First-principles data

Calculations on boron monosulfide (space group C2/m) (temperature: 300) with Boltzmann equation in r2SCAN+rVV10 yield an average frequency-normalised phonon broadening at room temperature from r2SCAN including dispersion interactions of 0.3 % and a relative coherence contribution to the lattice thermal conductivity at room temperature (BTE, r2SCAN) of 0.11 %.

Calculations on Rb2BaSnTe4 (space group P212121) (temperature: 300) with Boltzmann equation in r2SCAN+rVV10 yield an average frequency-normalised phonon broadening at room temperature from r2SCAN including dispersion interactions of 8.3 %.